Computed values

ordered Cd₀.₇₅Zn₀.₂₅Pt in I4/mmm, no. 139 / DFT-LDA / density of states within about 0.2 eV of the Fermi energy: 0.254 states/eV per atom
Ba-Zn-In compound Ba₂ZnIn in Fm3̄m, no. 225 / HSE06 hybrid DFT / density of states within about 0.2 eV of the Fermi energy: 0.744 states/eV per atom / average electron speed at the Fermi level: 4.927 10⁵ m/s
MoGe in Cmcm / HSE06 hybrid DFT / density of states within about 0.2 eV of the Fermi energy: 0.386 states/eV per atom / average electron speed at the Fermi level: 4.293 10⁵ m/s
niobium boride (Nb₂B) in R3̄m, no. 166 / DFT (PBEsol) / density of states within about 0.2 eV of the Fermi energy: 1.028 states/eV per atom
palladium silicide (PdSi) in P2₁3, no. 198, using the PdGa cell parameters / DFT (PBEsol) / density of states within about 0.2 eV of the Fermi energy: 0.359 states/eV per atom
YTiB4 in P6/mmm, on the lattice of YZrB4 / HSE12 / density of states within about 0.2 eV of the Fermi energy: 0.204 states/eV per atom
Nb6Cu3Ag in Amm2, -0.75% biaxial strain in the (010) plane / SG4 / density of states within about 0.2 eV of the Fermi energy: 0.610 states/eV per atom
VTa2NbC4 in Pmmm / DFT-LDA / density of states within about 0.2 eV of the Fermi energy: 0.410 states/eV per atom
Ag-Cu-Al compound Ag₂CuAl₄ in P4/mmm, no. 123 / PBEsol+SOC / density of states within about 0.2 eV of the Fermi energy: 0.289 states/eV per atom
Re-Pd compound RePd₂ in Cmcm, no. 63 / HISS / density of states within about 0.2 eV of the Fermi energy: 0.422 states/eV per atom
Ca-Cu compound CaCu₅ in F4̄3m, no. 216 / optB86b-vdW / density of states within about 0.2 eV of the Fermi energy: 0.500 states/eV per atom
Ta-W-Ti compound Ta₂WTi in F4̄3m, no. 216 / DFT (PBEsol) / density of states within about 0.2 eV of the Fermi energy: 1.403 states/eV per atom / average electron speed at the Fermi level: 4.872 10⁵ m/s / VRH shear modulus G: 62.32 GPa / E_VRH: 169.9 GPa / stiffness matrix element C11: 279.9 GPa / stiffness matrix element C12: 170.6 GPa
magnesium indium oxide (Mg₆In₂O) in P4/mmm, no. 123 / HSE06 hybrid DFT (remark: doubtful: the average over energy may be far from the value at the Fermi level itself, and can even change the other way) / density of states within about 0.2 eV of the Fermi energy: 0.262 states/eV per atom
Ca-Al compound CaAl in Cmcm, no. 63, using the SrAl cell parameters / HSE06 hybrid DFT / density of states within about 0.2 eV of the Fermi energy: 0.468 states/eV per atom / average electron speed at the Fermi level: 6.275 10⁵ m/s
Si4GeSn3 in R3m / DFT (PBEsol) / density of states within about 0.2 eV of the Fermi energy: 0.199 states/eV per atom / VRH shear modulus G: 27.87 GPa / E_VRH: 72.27 GPa / stiffness matrix element C11: 91.47 GPa / stiffness matrix element C12: 40.06 GPa / stiffness matrix element C13: 38.12 GPa
Y-Lu-Co compound Y₃LuCo₄ in Cm, no. 8 / HSE06 hybrid DFT / density of states within about 0.2 eV of the Fermi energy: 0.414 states/eV per atom
ordered Hf₀.₅Ti₀.₅Si₂ in C2/m, no. 12 / SG4 / density of states within about 0.2 eV of the Fermi energy: 0.511 states/eV per atom
Ti2ZnPb in P4/mmm / MS-B86bl / density of states within about 0.2 eV of the Fermi energy: 0.710 states/eV per atom / average electron speed at the Fermi level: 3.851 10⁵ m/s
C40 TaGe₂ / DFT-LDA / density of states within about 0.2 eV of the Fermi energy: 0.363 states/eV per atom
HfNbCN in Pmma / SCAN / density of states within about 0.2 eV of the Fermi energy: 0.289 states/eV per atom
La-Ni-Pd compound La₂NiPd in P4/mmm, no. 123 / mBEEF / density of states within about 0.2 eV of the Fermi energy: 0.797 states/eV per atom
Nb-Ru-Rh-Cu compound NbRuRhCu in Pmmm, no. 47, using the NbRuNiCu cell parameters / DFT (PBEsol) / density of states within about 0.2 eV of the Fermi energy: 0.876 states/eV per atom / average electron speed at the Fermi level: 2.881 10⁵ m/s / polarization-averaged intraband plasma energy: 4.651 eV / ρ × λ (directional average): 8.681 10⁻¹⁶ Ω m²
W in P6/mmm, no. 191 / AM05+SOC / density of states within about 0.2 eV of the Fermi energy: 1.202 states/eV per atom / average electron speed at the Fermi level: 3.210 10⁵ m/s
S5 Te1 V1 W2 in Cm, no. 8 / MS1 / density of states within about 0.2 eV of the Fermi energy: 0.151 states/eV per atom / spin polarization near the Fermi level: -15.08 % / largest single-site spin moment (m_max): 0.790 Bohr magnetons